Computed values

At the PET-OMat-S (machine-learned potential) level, Hf2ZrMoN4 (P4mm) shows an elastic constant C44 of 57.68 GPa, a Poisson's ratio (Hill average) of 0.326, a longitudinal speed of sound in a polycrystal of 5.975 km/s, a transverse speed of sound in a polycrystal of 3.038 km/s and an elastic Debye temperature of 449.3 K. Experiment gives unstrained ZrO2 (phase not stated) a band gap of 5.7 eV (approximate). According to r²SCAN0, ferroelectric orthorhombic ZrO2 (+1.6% strain along the [001] axis, no transverse cell relaxation) has a theoretical band gap of 6.54 eV. At the GFN1-xTB (tight binding) level, Ga5AlN6 (R3) shows a volume of 12.8 Å³ per atom. According to DFT-PBE, Cs3La3Si2Br4 (Cc) has a bulk modulus of 17 GPa.